Calculated properties

[HSE12+SOC] CsCl-type MgAu, +0.75% biaxial strain in the (001) plane (remark: doubtful: the k-mesh, or the interpolation on it, may be too coarse; without LO-TO splitting): top zone-centre optical mode = 200 cm^-1
[r2SCAN+D3(BJ)] trigonal Al2Zn2Se5 (space group P-3m1): cell volume per atom = 22.1 Å3/atom